{"compound": "orthorhombic ordered Si0.5Ge0.5", "space_group": "#51", "system": "-0.5% biaxial strain in the (001) plane", "method": "r2SCAN meta-GGA", "maximum distance from Si to its first-shell neighbors [Å]": 2.396, "(001) out-of-plane strain [%]": 0.355}
{"compound": "trigonal CaAlSiH", "space_group": "#156", "system": "on the lattice of SrAlSiH", "method": "rev-vdW-DF2", "calculated Eg^dir [eV]": 1.137}
{"compound": "L12-ordered Au3Cu", "method": "DFT (PBEsol)", "near-Fermi-level density of states (DOS, window half-width ≈ 0.2 eV) [states/eV per atom]": 0.315, "average electron speed at the Fermi level [10⁵ m/s]": 8.176, "Drude plasma energy ħω_p averaged over directions [eV]": 6.966, "direction-averaged ρλ [10⁻¹⁶ Ω m²]": 10.83}
{"compound": "β-cristobalite silicon dioxide", "space_group": "#122", "method": "DFT-LDA", "calculated energy band gap [eV]": 5.79, "experiment": "SiO2 (hexagonal, P3121): band gap = 8.9 eV (direct)"}
{"compound": "trigonal HfTa2C3", "space_group": "#164", "method": "r2SCAN meta-GGA", "phonon resistivity ρph perpendicular to c at T = 300 K [μΩ cm]": 20.76, "phonon-limited electrical resistivity ρc at 300 K [μΩ cm]": 21.09, "electron-phonon coupling constant λ": 0.660, "average distance an electron travels between collisions at 300 K [nm]": 5.490}
{"compound": "trigonal ZrMoN", "space_group": "#156", "method": "DFT (PBEsol)", "elastic stiffness coefficient c13 [GPa]": 142.4, "elastic stiffness coefficient c33 [GPa]": 407.9, "elastic stiffness coefficient c44 [GPa]": 86.10, "Drude plasma energy ħω_p averaged over directions [eV]": 4.473, "in-plane Drude plasma frequency [eV]": 4.367, "Drude plasma frequency for light polarized along c [eV]": 4.678}
{"compound": "cubic ordered CdS0.75Se0.25", "space_group": "#215", "method": "r2SCAN meta-GGA", "calculated energy band gap [eV]": 1.36}
{"compound": "tetragonal BaCu2Se2", "space_group": "#139", "system": "-0.5% biaxial strain in the (001) plane", "method": "r2SCAN meta-GGA", "remark": "doubtful", "hole eff. mass (directional harmonic avg.) [m0]": 0.364}
{"compound": "cubic lithium antimonide", "system": "+1.6% biaxial strain in the (001) plane, other dimensions held", "method": "PBEsol+D3(BJ)", "average electron effective mass [m0]": 0.36}
{"compound": "orthorhombic InGaBP3", "space_group": "#44", "method": "DFT (PBEsol)", "lowest ω_opt(Γ) (< 0 if imaginary) [1/cm]": 66.41, "average lattice thermal conductivity at 300 K [W/m-K]": 23.29, "κl,avg (300 K, no isotope scattering) [W/m-K]": 23.67}
{"compound": "gallium(III) phosphide", "system": "at 1 GPa", "method": "DFT (PBE)", "hole eff. mass (directional harmonic avg.) [m0]": 0.217, "experiment": "GaP (F-43m) at ambient pressure: hole mass = 0.6 m_e (single value)"}
{"compound": "AlBP2", "space_group": "P-4m2", "method": "DFT (PBE)", "remark": "doubtful: it includes the strain energy of another functional's geometry", "mixing energy relative to BP and AlP in the F-43m structure [meV per atom]": 262.8}
{"compound": "trigonal AgCuGa", "space_group": "#156", "method": "DFT (PBEsol)", "formation enthalpy [eV per atom]": 0.02}
{"compound": "tetragonal rubidium", "space_group": "#139", "method": "r2SCAN meta-GGA", "near-Fermi-level density of states (DOS, window half-width ≈ 0.2 eV) [states/eV per atom]": 0.824, "average electron speed at the Fermi level [10⁵ m/s]": 8.181, "Drude plasma energy ħω_p averaged over directions [eV]": 3.826, "in-plane Drude plasma frequency [eV]": 3.823, "Drude plasma frequency for light polarized along c [eV]": 3.832, "direction-averaged ρλ [10⁻¹⁶ Ω m²]": 26.39, "experiment": "Rb (Im-3m): plasma energy = 3.65 eV (from optical plasma edge, core polarisation neglected)"}
{"compound": "TiTa2Al", "space_group": "P4/mmm", "method": "DFT (PBEsol)", "remark": "without LO-TO splitting", "maximum zone-center phonon frequency (no LO-TO splitting) [1/cm]": 299}
{"compound": "rhombohedral BeZnSe2", "space_group": "#160", "method": "DFT (PBEsol)", "calculated Eg^dir [eV]": 2.226}